Pd5Cu2Au4 in C2/m
functional: DFT-r2SCAN
colour CIELAB (L*): 82
colour CIELAB (a*): 1
colour CIELAB (b*): 6
colour CIELAB (C*): 6

Tl₂AgTaS₄ (thallium silver tantalum sulfide) in P2₁/c, no. 14
functional: r²SCAN+rVV10
electrons per atom (filled shells, Tl 6s): 1.9
band centre from the valence band top (filled shells, Tl 6s): -3.99 eV
electrons per atom (filled shells, Tl 6p): 0.9
electrons per atom (filled shells, Ag 4d): 9.8
band centre from the valence band top (filled shells, Ag 4d): -3.24 eV
electrons per atom (filled shells, Ta 5d): 3.6

C₁₅H₁₃Br₃N₂O₃ in P1̄, no. 2
functional: r²SCAN+rVV10
energy above hull: 317 meV/atom
cohesive energy: 4.83 eV/atom
density: 2.08 g/cm³

Na3AlBi2 in Ibam
functional: r²SCAN+rVV10
volume: 29.0 Å³/atom